Simulation summary

GaN, Ir incorporated on the Ga sublattice (Ir_{Ga}), charge +1, spin 1/2, about Cs symmetry, nucleus: Ga with 4 N at 1.94 to 1.99 Å, 3.25 Å from the atom with the most spin, mean of 2 alike by PBEsol on HSE06 geometries => ⁶⁹Ga quadrupolar coupling constant C_Q 12.2 MHz, Voronoi atomic spin population ρ 0.011 electrons
beta-Ga2O3 (C2/m, no. 12), Al incorporated on the Ga sublattice neighboring Zn incorporated on the Ga sublattice (Al_{Ga}–Zn_{Ga}), charge 0, spin 1/2, on the Ga site with 4 O at a mean 1.84 Å and the Ga site with 6 O at a mean 2.00 Å, about C1 symmetry, nucleus: Ga with 6 O at 1.93 to 2.09 Å, 3.43 Å from the atom with the most spin by HSE06 => ⁶⁹Ga quadrupolar coupling constant C_Q -14.3 MHz, asymmetry parameter of the electric-field-gradient (EFG) tensor 0.29, Voronoi atomic spin population ρ -0.002 electrons, integrated s spin density inside the atomic PAW sphere -0.001 electrons, p contribution to the site's PAW-sphere spin magnetisation -0.002 electrons